DFT results

Compound; Case; Functional; Remark; Quadrupole coupling C_Q of ¹¹⁵In [MHz]; Field-gradient asymmetry η
InGaZnO₄ quenched into the amorphous state at 270 K ps⁻¹; "In atom (bonded to 6 O; 3.80 Å from the defect) at an O vacancy (charge 0; the missing O was bonded to 1 In, 2 Ga and 1 Zn; nearest metals In at 1.2 Å, Ga at 1.7 Å, Ga at 2.3 Å, Zn at 2.6 Å and In at 3.6 Å)"; r2SCAN meta-GGA; "such values missed their lab check, which had only other elements; a learned potential made the glass"; -193; 0.52